DFT results

PBE run on Sc4YN5 (I4/m, no. 87), (110) facet, 20.4 Å film (remark: doubtful: it includes the strain energy of another functional's geometry) finished: surface energy = 1.77 J/m^2
PET-OMat-S (machine-learned potential) run on chalcopyrite AgGaS2 (I-42d), (110) surface, 6.1 Å film finished: surface energy = 0.35 J/m^2
r2SCAN run on SnHfO4 (P21/m, no. 11), (100) facet, 11.3 Å film finished: surface energy = 1.53 J/m^2
PBE run on Nb2WMo2 (C2/m), (110) surface, 8.5 Å film finished: surface energy = 2.83 J/m^2